DFT results

According to LAK on r2SCAN geometries, an O atom (bonded to 3 Ga; 2.65 Å from the defect) at an O vacancy holding one H (charge +1; as H on metal; the missing O was bonded to 3 Ga; nearest metals Ga at 1.9 Å, Ga at 2.0 Å, Ga at 2.4 Å, Ga at 2.8 Å and Ga at 3.6 Å) in a-Ga₂O₃ (remark: such values missed their lab check; a learned potential made the glass) has a quadrupole coupling C_Q of ¹⁷O of 5.64 MHz.
According to HSE06 on r2SCAN geometries, an O atom (bonded to 1 In, 2 Ga and 1 Zn; 3.84 Å from the defect) at an O vacancy (charge +2; the missing O was bonded to 1 Ga and 2 Zn; nearest metals Ga at 2.2 Å, Zn at 2.4 Å, Zn at 2.6 Å, Ga at 3.2 Å and Ga at 3.5 Å) in non-crystalline In–Ga–Zn oxide with [In]:[Ga]:[Zn] = 1:4:1 (remark: such values missed their lab check; a learned potential made the glass; includes a lasting rearrangement of the glass) has a quadrupole coupling C_Q of ¹⁷O of 3.10 MHz.